Computed values

compound, case, functional, remark, transition level above valence band of monolayer WS2 (-1/-2) [eV]
S vacancy near the interface of an amorphous HfO2 layer on a WS2 monolayer, "1.5 Å into the 2D WS2 monolayer from interface 2, 3 W nearest neighbours", TASK, one site in one model; one charge is only metastable; the same calculation in HSE06 missed its lab check, 2.12